Calculated properties

compound & symmetry & system & method & remark & result \\
\hline
hexagonal Ru & P6_3/mmc & unsupported (11-20) film with a thickness of 0.41 nm, made, 3-monolayer film, J ∥ [0001], 300 K & r²SCAN & not checked against measurements; magnetic here, unlike the bulk, perhaps spuriously; functionals differ widely on its moments; very sensitive to the Fermi level & ballistic conductance per width 4.21 G₀/nm; ballistic conductance per cross-sectional area 0.803 ×10¹⁵ S/m²; ratio to the bulk's ballistic conductance per area 0.478; ratio to the bulk's conductivity (at the same constant relaxation time) 0.338; share of the ballistic conductance in the better-conducting spin channel 50 % \\
8-formula-unit perovskite BaTiO3 cell containing 2 Al in place of Ti and 1 vacant O site & - & most stable configuration found, fully relaxed, P4mm symmetry, pseudocubic a ≤ b ≤ c & GGA-PBEsol & the same calculation in PBEsol on the r2SCAN+rVV10 structure missed its lab check & optical permittivity along a 5.75; optical permittivity along b 5.75; optical permittivity along c 5.30 \\
orthorhombic Ni5Al3 & Cmmm & top-surface normal (011), J in the surface plane, J ⊥ [100], single crystal, p = 0, b > a setting & r2SCAN + a Boltzmann size-effect model & not checked against measurements; its bulk resistivity comes from a calculation that missed its lab check & square-wire resistivity at 295 K (5 nm wide) 56.3 μΩ cm; square-wire resistivity at 295 K (10 nm wide) 36.6 μΩ cm; square-wire resistivity at 295 K (20 nm wide) 26.5 μΩ cm \\
amorphous HfO2 with 6.7 OH per nm² & - & Hf(NO3)4 adsorbed, 1.19 nm² cell & transition-state theory on HSE06-D3(BJ)//r2SCAN+rVV10 & not checked against measurements; a lower, reacted state exists; one patch of a glass that a learned potential made & Arrhenius activation energy of molecular desorption (250 °C) 2.36 eV; log10 of the rate constant of molecular desorption in s⁻¹ (150 °C) -7.5; log10 of the rate constant of molecular desorption in s⁻¹ (250 °C) -2.1; log10 of the rate constant of molecular desorption in s⁻¹ (350 °C) 1.5; log10 of the rate constant of molecular desorption in s⁻¹ (450 °C) 4.2 \\